DFT results

Calculations on MoV2Si2 (#127) with PBEsol yield an electrical resistivity at 300 K of 57 uOhm cm. Calculations on Mo3TaTi2 (#65) (uniaxial strain ∥ [100]: +1%) with PBEsol (remark: without LO-TO splitting) yield a highest optical phonon frequency at Γ of 259 cm⁻¹. With r2SCAN, we obtain for WYN3 (#161) (external pressure of 10 GPa) an a-axis length of 5.489 Å, a length of lattice vector c of 13.38 Å, a mass per unit volume of 8.984 g/cc, a mean NN distance of 1.961 Å, a d_min(N–first shell) of 1.873 Å and a longest N bond length in the first coordination shell of 1.873 Å. Calculations on BaMgPF (P4/nmm) with MS2 yield a calculated E_g of 2.1 eV. Calculations on GaScN2 (#166) (uniaxial strain ∥ [11-20]: +0.8%) with WC yield a calculated lowest direct band-gap energy E_dir of 2.743 eV. With HSE06, we obtain for CdPb4STe4 (#166) (uniaxial strain ∥ [1-100]: +3%, transverse dimensions constant) a calculated E_g of 1.0 eV. With LDA (VWN), we obtain for A15 SnMo3 a N(E) within ~0.2 eV of E_F of 0.611 states/eV per atom. With AM05, we obtain for GaZn2Ti3 (#123) (remark: doubtful: it includes the strain energy of another functional's geometry) an enthalpy of formation of -0.3 eV atom⁻¹. With HISS, we obtain for Pt3ZrSi2 (#191) a N(E) within ~0.2 eV of E_F of 0.556 states/eV per atom. Calculations on Al2InB2N5 (#44) (uniaxial strain ∥ [001]: -1.5%) with PBEsol yield a calculated E_g of 2.2 eV. With PBEsol, we obtain for AuTa3 (#65) a N(E) within ~0.2 eV of E_F of 0.796 states/eV per atom, an average Fermi velocity of 4.032 10⁵ m/s, a G_VRH of 64.67 GPa, a VRH Young's modulus of 176.0 GPa, a polycrystalline Poisson's ratio ν (Hill average) of 0.361 and a longitudinal sound velocity v_l (polycrystalline) of 4.098 km/s. Calculations on Mo2W3Nb4 (#164) with HISS+SOC yield a N(E) within ~0.2 eV of E_F of 0.456 states/eV per atom.